{"compound": "hydroxylated (101) face of α-cristobalite (SiO2) bearing 4.9 Q³ silanols per nm²", "system": "etch step (*CH2)2(*O)SiF + HF(g) + H2O(g) → (*CH2)2SiF2 + *OH + H2O(g) (HF breaking the Si-O back bond, with H2O as the proton's relay; CH2 in place of two of the site's O neighbours), supercell cross-section 1.63 nm²", "method": "HSE06-D3(BJ)//r2SCAN+rVV10 with a ωB97M-V cluster correction", "remark": "not checked against measurements", "co-adsorption energy of both molecules before reaction (negative if bound) [eV]": -1.26, "reaction energy (from the separated reactants to the separated products) [eV]": 0.01, "reaction energy (from the separated reactants to the adsorbed products, before desorption) [eV]": -0.60}